First-principles data

We ran r2SCAN meta-GGA on the Cu–S complex (Cu$_{\mathrm{i}}$–S$_{\mathrm{O}}$) in monoclinic HfO$_{2}$ (P2$_{1}$/c, monoclinic) (charge +1, on the O site with 3 Hf at 2.04 to 2.14 Å) (remark: such values missed their lab check) and found that its O 1s E$_{B}$(defective) − E$_{B}$(pristine) in the initial-state picture for an atom 2.4 Å from the defect centre is 0.86 eV, its O 1s E$_{B}$(defective) − E$_{B}$(pristine) in the initial-state picture for an atom 2.6 Å from the defect centre is 0.64 eV, its initial-state O 1s BE shift vs. pristine bulk (one atom at 2.7 Å from the defect center, lower-valued of 2 distinct environments there) is 0.25 eV, its O 1s BE shift vs. defect-free bulk in the initial-state approximation (single atom 2.7 Å from the defect centre, higher-valued of 2 environments at this distance) is 0.73 eV, its initial-state O 1s BE shift vs. pristine bulk (one atom at 2.8 Å from the defect center, lower-valued of 2 distinct environments there) is 0.19 eV and its O 1s BE shift vs. defect-free bulk in the initial-state approximation (single atom 2.8 Å from the defect centre, higher-valued of 2 environments at this distance) is 0.25 eV.